crystal & system & method & remark & result \\
\hline
w-AlN & Li_Al–Ca_Al center, net charge -2, electron spin 1/2, roughly Cs local symmetry & PBEsol on HSE06 geometries & - & N↑ − N↓ summed over all Al atoms 0.02 electrons; N↑ − N↓ summed over all Ca atoms 0.04 electrons; N↑ − N↓ summed over all Li atoms 0.01 electrons; N↑ − N↓ summed over all N atoms 0.94 electrons \\
corundum (Al2O3) & Y_Al–Si_Al center, defect charge 0, electron spin 1/2, point symmetry ~C3 & PBEsol on HSE06 geometries & this charge is never the stable one & N↑ − N↓ summed over all Al atoms 0.03 electrons; N↑ − N↓ summed over all O atoms 0.46 electrons; N↑ − N↓ summed over all Si atoms 0.44 electrons; N↑ − N↓ summed over all Y atoms 0.06 electrons \\